Calculated properties

At the r²SCAN level, an O atom (neighbours Ga at 1.86 Å (which has 4 O), Zn at 1.95 Å (4 O), In at 2.04 Å (5 O); 2.72 Å from the defect) at interstitial H (charge -1; as H on metal; nearest metals Ga at 1.7 Å, Zn at 1.7 Å, Zn at 3.4 Å, In at 3.6 Å and Zn at 3.6 Å) in amorphous InGaZnO4 of low density (4.75 g/cm³) (remark: such values missed their lab check; a learned potential made the glass; usually not the lowest form at this charge) shows a C_Q(¹⁷O) of 4.87 MHz and a quadrupolar asymmetry of 0.52.